Calculated properties

r²SCAN+rVV10 gives the removal of one surface atom as H2O(g) on surface-aminated monoclinic HfO2(001) with 3.8 × 10¹⁴ bridging NH2/cm² and 3.8 × 10¹⁴ bridging OH/cm², after adsorption of 7.6 × 10¹⁴ HF/cm² (cell area 1.05 nm²) (remark: not checked against measurements; a rebuilt layer, which a real surface needn't reach; an upper bound; the starting surface has a lower form) an E_rem, lowest value among the sites found, any ligands sourced from the surface of 2.10 eV.
PBEsol predicts that Ru substituting for Si at the (101) twin boundary in C54 TiSi2 (one solute atom per 0.80 nm², with a the shortest axis and c the longest) (remark: not checked against measurements) has a change in ideal work of separation per segregant atom, Rice-Wang thermodynamic model, segregant at its most favourable site on either fracture surface (negative if embrittling) of -0.67 eV.
PBEsol predicts that the band of the rock of NH2 bonded to Si (mixed with the antisymmetric Si-N stretch of NH bonded to two Si; 2 modes per cell) at the reacting site before the step N-H* + SiH3(NiPr2) → N-SiH3* + HNiPr2 on β-Si3N4(0001) with 6.0 NH2/nm² and 6.0 NH/nm² (simulation cell of 1.5 nm²) (remark: such values missed their lab check in r2SCAN+rVV10; less sure, as it couples to atoms that were held) has an intensity-weighted harmonic frequency ΣI_iω_i/ΣI_i of 878 1/cm.
HISS gives a substitutional chlorine impurity (Cl_O) in amorphous In-Ga-Zn-O of composition In:Ga:Zn = 1:3:2 (at the oxygen site bound to gallium at 1.84 and 1.85 Å and to zinc at 1.99 Å before defect formation) (remark: a learned potential made the glass; not checked against measurements; one site in one model) a Fermi level, counted upwards from the conduction band minimum, at which the ion takes two electrons and parts into a neutral O vacancy and a distant ion (charge +1) of -0.25 eV.